Formula & Case & Functional & Remark & Difference in gas-referenced transition-state energy between the covered and clean surfaces (covered − clean) [eV] \\
\hline
the reaction HCl* → Cl* + H* on Ir(111) precovered with 6.8 Cl per nm² & 1.03 nm² cell & optB88-vdW//rev-vdW-DF2 & the same calculation in rev-vdW-DF2 missed its lab check on clean surfaces' barriers; it binds differently on the clean surface & -0.01 \\
the reaction BH3* → BH2* + H* on Mo(110) precovered with 10.7 F per nm² & 1.12 nm² cell & RPBE//rev-vdW-DF2 & the layer has a lower arrangement that the search missed; the layer rearranges into a higher form than its reference, and a lower one may exist & 0.18 \\
reaction Ru(chd)(CO)3* → Ru(CO)3* + chd* on Ru(0001) precovered with 10.1 H per nm² & 1.59 nm² cell, chd: 1,3-cyclohexadiene & r2SCAN+rVV10//rev-vdW-DF2 & the same calculation in rev-vdW-DF2 missed its lab check on clean surfaces' barriers; the barrier may be too high, as the path starts above the reactants' lowest state; the search may have missed a lower arrangement of the layer; only an estimate, as no saddle converged; the clean surface's value is doubtful & 0.74 \\
elementary step O2* → 2O* on Rh(111) in the presence of 1.3 acac* per nm² & 1.57 nm² cell, acac: acetylacetonate & r2SCAN+rVV10//rev-vdW-DF2 & the same calculation in rev-vdW-DF2 missed its lab check on clean surfaces' barriers; the slab's lower magnetic state isn't used; the clean surface's value is doubtful; the clean surface's cell may differ in width & -0.11 \\
the reaction Cu(dmap)2* → Cu(CH3N(CH3)CH2CH(CH2)O)(dmap)* + H* on Al-terminated θ-CuAl2(001) precovered with 5.5 CH3 per nm² & 1.83 nm² cell, dmap: 1-dimethylamino-2-propoxide & RPBE//rev-vdW-DF2 & the surface itself rearranges; the layer rearranges into a higher form than its reference, and a lower one may exist; it binds differently on the clean surface & 2.13 \\
reaction C6H6* → cyclo[CCHCHCHCHCH]* + H* on Si-terminated C54-TiSi2(111) precovered with 18.4 Si per nm² & 1.36 nm² cell & RPBE//rev-vdW-DF2 & the surface itself rearranges; the layer rearranges into a lower form than its reference; the layer is metastable; only an estimate, as no saddle converged; it binds differently on the clean surface & -0.76 \\
reaction HCl* → Cl* + H* on Co/Si-terminated CoSi(100) precovered with 8.5 Cl per nm² & 1.17 nm² cell & optB88-vdW//rev-vdW-DF2 & the same calculation in rev-vdW-DF2 missed its lab check on clean surfaces' barriers; the surface itself rearranges; it binds differently on the clean surface & 0.98 \\
the reaction SiH3Cl* → SiH2Cl* + H* on Si-terminated tetragonal MoSi2(112) precovered with 14.5 F per nm² & 1.24 nm² cell & r2SCAN+rVV10//rev-vdW-DF2 & the same calculation in rev-vdW-DF2 missed its lab check on clean surfaces' barriers; the layer has a lower arrangement that the search missed; the surface itself rearranges; the layer rearranges into a higher form than its reference, and a lower one may exist; may include a further rebuilding of the surface; it binds differently on the clean surface & 0.91 \\
the reaction Ni(Cp)* → Ni(cyclo[CCHCHCHCH])* + H* on Al/Ni-terminated NiAl(110) precovered with 1.8 Ni(Cp) per nm² & 1.64 nm² cell & r2SCAN+rVV10//rev-vdW-DF2 & the same calculation in rev-vdW-DF2 missed its lab check on clean surfaces' barriers; the clean surface's cell may differ in width & 0.04 \\